Calculations on ScPd₂In₄ [P4/mmm] with r²SCAN yield a bare Drude plasma energy of 4.53 eV, a smallest principal Drude plasma energy ħω_p of 4.13 eV, a lowest volume plasmon energy Ep of 11.98 eV, a localized surface plasmon resonance quality factor −ε1/ε2 at 633 nm of 0.19, a solar absorptance αs (opaque) of 42 % and a fraction of daylight transmitted by a 10-nm-thick film of 30 %.

Calculations on BaMg₄Zn₉ [I4/mcm] with r²SCAN yield a bare Drude plasma energy of 2.94 eV, a smallest principal Drude plasma energy ħω_p of 2.80 eV, a lowest volume plasmon energy Ep of 11.13 eV, a localized surface plasmon resonance quality factor −ε1/ε2 at 633 nm of 0.41, a solar absorptance αs (opaque) of 29 % and a fraction of daylight transmitted by a 10-nm-thick film of 14 %.

Calculations on Mg₃Ir₄Sn [Pmmm] with r²SCAN yield a bare Drude plasma energy of 6.25 eV, a smallest principal Drude plasma energy ħω_p of 5.94 eV, a lowest volume plasmon energy Ep of 18.80 eV, a localized surface plasmon resonance quality factor −ε1/ε2 at 633 nm of 0.05, a solar absorptance αs (opaque) of 38 % and a fraction of daylight transmitted by a 10-nm-thick film of 27 %.

Calculations on SrCu4Ag [Cmmm] with r²SCAN yield a bare Drude plasma energy of 5.96 eV, a smallest principal Drude plasma energy ħω_p of 4.79 eV, a lowest volume plasmon energy Ep of 7.14 eV, a localized surface plasmon resonance quality factor −ε1/ε2 at 633 nm of 1.1, a solar absorptance αs (opaque) of 29 % and a fraction of daylight transmitted by a 10-nm-thick film of 42 %.

With r²SCAN, we obtain for CaRhAs₂ [P4/nmm] a bare Drude plasma energy of 5.14 eV, a smallest principal Drude plasma energy ħω_p of 1.26 eV, a lowest volume plasmon energy Ep of 16.55 eV, a solar absorptance αs (opaque) of 40 %, a fraction of daylight transmitted by a 10-nm-thick film of 32 % and a hyperbolic spectral bandwidth Δ(ħω) of 0.71 eV.

Calculations on ThRhAl [P-62m] with r²SCAN yield a bare Drude plasma energy of 3.29 eV, a smallest principal Drude plasma energy ħω_p of 2.80 eV, a lowest volume plasmon energy Ep of 15.09 eV, a localized surface plasmon resonance quality factor −ε1/ε2 at 633 nm of 0.14, a solar absorptance αs (opaque) of 42 % and a fraction of daylight transmitted by a 10-nm-thick film of 27 %.

Calculations on Sc2Cu3Si [P63/mmc] with r²SCAN yield a bare Drude plasma energy of 2.99 eV, a smallest principal Drude plasma energy ħω_p of 2.87 eV, a lowest volume plasmon energy Ep of 15.33 eV, a solar absorptance αs (opaque) of 44 %, a fraction of daylight transmitted by a 10-nm-thick film of 27 % and a hyperbolic spectral bandwidth Δ(ħω) of 0.00 eV.

With r²SCAN, we obtain for In₈Sn [I4/mmm] a bare Drude plasma energy of 8.84 eV, a smallest principal Drude plasma energy ħω_p of 8.67 eV, a lowest volume plasmon energy Ep of 11.27 eV, a localized surface plasmon resonance quality factor −ε1/ε2 at 633 nm of 2.2, a solar absorptance αs (opaque) of 11 % and a fraction of daylight transmitted by a 10-nm-thick film of 13 %.

With r²SCAN, we obtain for ordered YMg₀.₂₅Zn₀.₇₅ [Pmmm] a bare Drude plasma energy of 3.69 eV, a smallest principal Drude plasma energy ħω_p of 3.49 eV, a lowest volume plasmon energy Ep of 12.48 eV, a solar absorptance αs (opaque) of 48 %, a fraction of daylight transmitted by a 10-nm-thick film of 27 % and a hyperbolic spectral bandwidth Δ(ħω) of 0.00 eV.

With r²SCAN, we obtain for Nb₄ZnC₂Sb [P-6m2] a bare Drude plasma energy of 3.05 eV, a smallest principal Drude plasma energy ħω_p of 2.95 eV, a lowest volume plasmon energy Ep of 18.65 eV, a localized surface plasmon resonance quality factor −ε1/ε2 at 633 nm of 0.04, a solar absorptance αs (opaque) of 43 % and a fraction of daylight transmitted by a 10-nm-thick film of 23 %.

With r²SCAN, we obtain for Cu3Ga [Pm-3m] a bare Drude plasma energy of 8.96 eV, a lowest volume plasmon energy Ep of 15.53 eV, a localized surface plasmon resonance quality factor −ε1/ε2 at 633 nm of 0.75, a solar absorptance αs (opaque) of 21 %, a fraction of daylight transmitted by a 10-nm-thick film of 29 % and an avg. Im ε_inter for λ from 800 to 2500 nm of 11.

With r²SCAN, we obtain for Ta₅W₄ [I4/mmm] a bare Drude plasma energy of 5.96 eV, a smallest principal Drude plasma energy ħω_p of 5.40 eV, a solar absorptance αs (opaque) of 37 %, a fraction of daylight transmitted by a 10-nm-thick film of 22 % and an avg. Im ε_inter for λ from 800 to 2500 nm of 37.

With r²SCAN, we obtain for Sr3Sn4 [Immm] a bare Drude plasma energy of 3.20 eV, a smallest principal Drude plasma energy ħω_p of 2.29 eV, a lowest volume plasmon energy Ep of 11.36 eV, a solar absorptance αs (opaque) of 56 %, a fraction of daylight transmitted by a 10-nm-thick film of 29 % and a hyperbolic spectral bandwidth Δ(ħω) of 0.00 eV.

Calculations on Nb₁₂PtZn₃ [Pmmm] with r²SCAN yield a bare Drude plasma energy of 3.21 eV, a smallest principal Drude plasma energy ħω_p of 2.58 eV, a lowest volume plasmon energy Ep of 18.94 eV, a localized surface plasmon resonance quality factor −ε1/ε2 at 633 nm of 0.23, a solar absorptance αs (opaque) of 32 % and a fraction of daylight transmitted by a 10-nm-thick film of 16 %.

Calculations on SrAu₄Sb [F-43m] with r²SCAN yield a bare Drude plasma energy of 3.52 eV, a lowest volume plasmon energy Ep of 9.63 eV, a threshold photon energy ħω_ib for interband absorption of 0.53 eV, a localized surface plasmon resonance quality factor −ε1/ε2 at 633 nm of 0.00, a solar absorptance αs (opaque) of 46 % and a fraction of daylight transmitted by a 10-nm-thick film of 24 %.

Calculations on Nb5Ir [Cmmm] with r²SCAN yield a bare Drude plasma energy of 5.95 eV, a smallest principal Drude plasma energy ħω_p of 5.61 eV, a lowest volume plasmon energy Ep of 11.64 eV, a localized surface plasmon resonance quality factor −ε1/ε2 at 633 nm of 0.46, a solar absorptance αs (opaque) of 31 % and a fraction of daylight transmitted by a 10-nm-thick film of 15 %.

Calculations on Hf5AlPb2 [I4/mcm] with r²SCAN yield a bare Drude plasma energy of 2.35 eV, a smallest principal Drude plasma energy ħω_p of 1.89 eV, a lowest volume plasmon energy Ep of 16.15 eV, a solar absorptance αs (opaque) of 48 %, a fraction of daylight transmitted by a 10-nm-thick film of 31 % and a hyperbolic spectral bandwidth Δ(ħω) of 0.00 eV.

Calculations on Zr₃Pd₇Si₄ [C2/m] with r²SCAN yield a bare Drude plasma energy of 2.47 eV, a smallest principal Drude plasma energy ħω_p of 2.26 eV, a lowest volume plasmon energy Ep of 16.40 eV, a solar absorptance αs (opaque) of 44 %, a fraction of daylight transmitted by a 10-nm-thick film of 22 % and a hyperbolic spectral bandwidth Δ(ħω) of 0.00 eV.

Calculations on Pd₇GeAs₂ [I4/mmm] with r²SCAN yield a bare Drude plasma energy of 3.82 eV, a smallest principal Drude plasma energy ħω_p of 3.67 eV, a localized surface plasmon resonance quality factor −ε1/ε2 at 633 nm of 0.33, a solar absorptance αs (opaque) of 38 %, a fraction of daylight transmitted by a 10-nm-thick film of 25 % and a hyperbolic spectral bandwidth Δ(ħω) of 0.00 eV.

Calculations on HfFeAl [Imma] with r²SCAN yield a bare Drude plasma energy of 3.93 eV, a smallest principal Drude plasma energy ħω_p of 3.11 eV, a lowest volume plasmon energy Ep of 18.23 eV, a localized surface plasmon resonance quality factor −ε1/ε2 at 633 nm of 0.04, a solar absorptance αs (opaque) of 42 % and a fraction of daylight transmitted by a 10-nm-thick film of 25 %.

With r²SCAN, we obtain for SiB₆ [R-3m] a bare Drude plasma energy of 3.12 eV, a smallest principal Drude plasma energy ħω_p of 1.34 eV, a solar absorptance αs (opaque) of 63 %, a fraction of daylight transmitted by a 10-nm-thick film of 64 %, a hyperbolic spectral bandwidth Δ(ħω) of 0.30 eV and an avg. Im ε_inter for λ from 800 to 2500 nm of 11.

Calculations on BaAg₃Ga₂ [Cmcm] with r²SCAN yield a bare Drude plasma energy of 3.50 eV, a smallest principal Drude plasma energy ħω_p of 3.00 eV, a lowest volume plasmon energy Ep of 9.70 eV, a localized surface plasmon resonance quality factor −ε1/ε2 at 633 nm of 0.52, a solar absorptance αs (opaque) of 37 % and a fraction of daylight transmitted by a 10-nm-thick film of 30 %.

With r²SCAN, we obtain for LaPt3Cu2 [P6/mmm] a bare Drude plasma energy of 4.42 eV, a smallest principal Drude plasma energy ħω_p of 3.94 eV, a localized surface plasmon resonance quality factor −ε1/ε2 at 633 nm of 0.18, a solar absorptance αs (opaque) of 40 %, a fraction of daylight transmitted by a 10-nm-thick film of 21 % and a hyperbolic spectral bandwidth Δ(ħω) of 0.00 eV.

With r²SCAN, we obtain for K₂Na₃Pb [R-3m] a bare Drude plasma energy of 2.95 eV, a smallest principal Drude plasma energy ħω_p of 2.16 eV, a lowest volume plasmon energy Ep of 5.53 eV, a threshold photon energy ħω_ib for interband absorption of 0.37 eV, a localized surface plasmon resonance quality factor −ε1/ε2 at 633 nm of 0.75 and a solar absorptance αs (opaque) of 40 %.